Computed values

| compound | symmetry | theory | result |
|---|---|---|---|
| yttrium gallium iridium oxide (Y3Ga3Ir2O12) | No. 230 | the study of doping limits (r2SCAN, against HSE06's band edges) | p-type doping limit above the VBM -1.68 eV; n-type doping limit below the conduction band minimum 1.47 eV |
| BeGaPTe | No. 160 | the study of doping limits (r2SCAN+rVV10, against HSE06's band edges) | p-type doping limit above the VBM 0.17 eV; n-type doping limit below the conduction band minimum 0.62 eV; lesser of the p-type doping limit above E_V and the n-type doping limit below E_C 0.17 eV |
| ZnAlPSe | No. 160 | the study of doping limits (r2SCAN+rVV10, against HSE06's band edges) | p-type doping limit above the VBM 0.80 eV; n-type doping limit below the conduction band minimum 0.81 eV; lesser of the p-type doping limit above E_V and the n-type doping limit below E_C 0.80 eV |
| MgZnSiO4 | No. 62 | the study of doping limits (r2SCAN, against HSE06's band edges) | p-type doping limit above the VBM 0.90 eV; n-type doping limit below the conduction band minimum 0.95 eV |
| ordered Zr0.5Ti0.5SnO3 | No. 146 | the study of doping limits (r2SCAN+rVV10, against HSE06's band edges) | p-type doping limit above the VBM 0.43 eV |
| orthorhombic perovskite BaHfS3 | - | the study of doping limits (r2SCAN, against HSE06's band edges) | p-type doping limit above the VBM -0.29 eV; n-type doping limit below the conduction band minimum -0.87 eV |
| samarium cadmium palladium oxide (Sm2CdPdO6) | No. 14 | the study of doping limits (r2SCAN, against HSE06's band edges) | p-type doping limit above the VBM 1.11 eV; n-type doping limit below the conduction band minimum 0.92 eV; lesser of the p-type doping limit above E_V and the n-type doping limit below E_C 0.92 eV |
| In2(CN2)3 | No. 167 | the study of doping limits (r2SCAN, against HSE06's band edges) | p-type doping limit above the VBM 1.37 eV; n-type doping limit below the conduction band minimum -0.35 eV |
| Li3CuGa2Al2Ge8N16 | No. 1 | the study of doping limits (r2SCAN, against HSE06's band edges) | p-type doping limit above the VBM 0.94 eV; n-type doping limit below the conduction band minimum 0.86 eV; lesser of the p-type doping limit above E_V and the n-type doping limit below E_C 0.86 eV |
| LiAl5Sb4Te2 | C2 | the study of doping limits (r2SCAN+rVV10, against HSE06's band edges) | p-type doping limit above the VBM 0.63 eV; n-type doping limit below the conduction band minimum 0.53 eV; lesser of the p-type doping limit above E_V and the n-type doping limit below E_C 0.53 eV |
| chalcopyrite ZnSiSb2 | - | the study of doping limits (r2SCAN, against HSE06's band edges) | p-type doping limit above the VBM -0.27 eV; n-type doping limit below the conduction band minimum 0.59 eV |
| Mg3Ta4O12F2 | C2/c | the study of doping limits (r2SCAN, against HSE06's band edges) | p-type doping limit above the VBM 2.07 eV; n-type doping limit below the conduction band minimum 0.32 eV |
| α-Sr3(PO4)2 | R-3m | the study of doping limits (r2SCAN, against HSE06's band edges) | p-type doping limit above the VBM 1.01 eV; n-type doping limit below the conduction band minimum 2.21 eV |
| LiSiSe2 | P-1 | the study of doping limits (r2SCAN, against HSE06's band edges) | p-type doping limit above the VBM 0.59 eV; n-type doping limit below the conduction band minimum 0.67 eV; lesser of the p-type doping limit above E_V and the n-type doping limit below E_C 0.59 eV |
| VO2F | No. 9 | the study of doping limits (r2SCAN, against HSE06's band edges) | p-type doping limit above the VBM 1.92 eV; n-type doping limit below the conduction band minimum 1.17 eV; lesser of the p-type doping limit above E_V and the n-type doping limit below E_C 1.17 eV |
| Cu2SiO3 | Cmc21 | the study of doping limits (r2SCAN, against HSE06's band edges) | p-type doping limit above the VBM -0.38 eV; n-type doping limit below the conduction band minimum 1.59 eV |
| ordered CuIn0.5Al0.5O2 | No. 13 | the study of doping limits (r2SCAN, against HSE06's band edges) | p-type doping limit above the VBM -0.52 eV; n-type doping limit below the conduction band minimum 1.17 eV |
| ordered NaMg2In0.8Ga0.2Te4 | No. 31 | the study of doping limits (r2SCAN+rVV10, against HSE06's band edges) | p-type doping limit above the VBM 1.13 eV |
| Ag2AuIn3O6 | C2/m | the study of doping limits (r2SCAN+rVV10, against HSE06's band edges) | p-type doping limit above the VBM -0.57 eV; n-type doping limit below the conduction band minimum -0.17 eV |
| ordered Mg1.5Hg0.5Al2Se5 | No. 5 | the study of doping limits (r2SCAN, against HSE06's band edges) | p-type doping limit above the VBM 0.97 eV; n-type doping limit below the conduction band minimum 0.94 eV; lesser of the p-type doping limit above E_V and the n-type doping limit below E_C 0.94 eV |
| ZnSiP2 | Pna21 | the study of doping limits (r2SCAN, against HSE06's band edges) | p-type doping limit above the VBM -0.15 eV; n-type doping limit below the conduction band minimum 0.26 eV; higher of the two doping limits, each measured into the gap from its band edge 0.26 eV |
| RbSn intermetallic | No. 142 | the study of doping limits (r2SCAN, against HSE06's band edges) | p-type doping limit above the VBM -0.53 eV; n-type doping limit below the conduction band minimum -0.28 eV |
| Sn2GeN4 | Fd-3m | the study of doping limits (r2SCAN+rVV10, against HSE06's band edges) | p-type doping limit above the VBM 0.42 eV; n-type doping limit below the conduction band minimum -1.11 eV |
| barium bismuth indium selenide (Ba2BiInSe5) | No. 62 | the study of doping limits (r2SCAN+rVV10, against HSE06's band edges) | p-type doping limit above the VBM 0.09 eV; n-type doping limit below the conduction band minimum 0.60 eV; higher of the two doping limits, each measured into the gap from its band edge 0.60 eV |